Computed values

reaction H2* → 2 H* on Si-terminated tetragonal MoSi2(112) precovered with 14.5 O per nm², 1.24 nm² cell by RPBE//rev-vdW-DF2 (remark: the surface itself rearranges; the layer has a lower arrangement that the search missed; may include a further rebuilding of the surface) -> activation barrier from the adsorbed reactant 1.38 eV, reverse activation barrier from the separately adsorbed products 2.34 eV
dissociation of adsorbed HCOOH into adsorbed HCOO and H on O-precovered Mo(110) (10.7 O atoms per nm²), 1.12 nm² cell by rev-vdW-DF2 (remark: this method missed its lab check on clean surfaces' barriers; the layer rearranges into a lower form than its reference; the layer has a lower arrangement that the search missed; counts from the reactant's rearranged layer; the top may be too high, as its layer is in a higher form than the reactant's) -> activation barrier from the adsorbed reactant 0.99 eV, reverse activation barrier from the separately adsorbed products 2.09 eV
the reaction cyclo[C(CHC)CCCHCH]* → cyclo[CCCCHCH]* + CHC* on Ru(10-15) by optB88-vdW//rev-vdW-DF2 (remark: the same calculation in rev-vdW-DF2 missed its lab check) -> activation barrier from the adsorbed reactant 1.17 eV
the reaction cyclo[CCCHCHCH]* → CCHCHCHC* on Rh(211) by optB88-vdW//rev-vdW-DF2 (remark: the same calculation in rev-vdW-DF2 missed its lab check) -> activation barrier from the adsorbed reactant 0.48 eV
RuCl(CO)₃_ads → Ru(CO)₃_ads + Cl_ads on aluminum-terminated RuAl(100) by r2SCAN+rVV10//rev-vdW-DF2 (remark: the same calculation in rev-vdW-DF2 missed its lab check) -> activation barrier from the adsorbed reactant 0.15 eV
formation of Ir(CH₃C(O)CC(CH₃)O)(acac)2* + H* from Ir(acac)3* on Ir(211), acac: acetylacetonate by RPBE//rev-vdW-DF2 -> activation barrier from the adsorbed reactant 1.73 eV, energy of the transition state relative to the gas-phase reactant 1.39 eV
*AlBr → *Al + *Br on the mixed Al/Sc-terminated Al₃Sc(111) surface by RPBE//rev-vdW-DF2 -> activation barrier from the adsorbed reactant 0.42 eV, energy of the transition state relative to the gas-phase reactant -1.40 eV